Simulation summary

Task: estimate the GGA-PBEsol result for tetragonal Ag5Li3 [#123].
Answer: volume 16.9 Å³ per atom

Q: What does SevenNet-l3i5 (machine-learned potential) give for rhombohedral Sr2AsI [#166]?
A: The volume is 36.6 Å³ per atom.

Q: What does r²SCAN give for orthorhombic NbV2P [#63] (-3% equibiaxial strain in (001), other strain components zero)?
A: The density of states within about 0.2 eV of the Fermi level is 0.505 states/eV per atom and the mean in-plane stress, positive in tension is -17.50 GPa.

Q: What does mBEEF give for monoclinic C10H10Cl2N2Pd [#12] (remark: doubtful: it includes the strain energy of another functional's geometry)?
A: The formation energy is -0.16 eV per atom.

Q: What does SevenNet-l3i5 (machine-learned potential) give for Ta5CuAl4 [P4/mmm]?
A: The lowest optical phonon at the zone centre (negative if imaginary) is 35.73 cm⁻¹.

Q: What does r²SCAN give for monoclinic Cd2MgS3 [#9]?
A: The volume is 24.4 Å³ per atom.

Task: estimate the GGA-PBEsol result for cubic LiPtSn [#216].
Answer: lowest optical phonon at the zone centre (negative if imaginary) 158.4 cm⁻¹

Task: estimate the r²SCAN result for alpha-Al4SiC4 (biaxial ε∥ = -2%, (0001) plane).
Answer: hole mass (harmonic mean over directions) 1.033 m_e, energy relative to the unstrained cell 14.54 meV/atom and mean in-plane stress, positive in tension -10.79 GPa